First-principles data

## CoNi₂Al₄(0001) surface (#166), 6.5 Å thick
r²SCAN+rVV10 results
density of electronic states g(E) within roughly 0.2 eV on either side of the Fermi level: 0.272 states/eV per atom

## HfMo₂Ga₂(101) surface (#127), 10.6 Å thick
DFT (PBEsol) results
density of electronic states g(E) within roughly 0.2 eV on either side of the Fermi level: 0.583 states/eV per atom

## SrRuGe₃ (#107)
HSE06 hybrid DFT results
density of electronic states g(E) within roughly 0.2 eV on either side of the Fermi level: 0.468 states/eV per atom

## Pt₄Cu₅(001) surface (#139), 3.8 Å thick
r²SCAN+SOC results
density of electronic states g(E) within roughly 0.2 eV on either side of the Fermi level: 0.938 states/eV per atom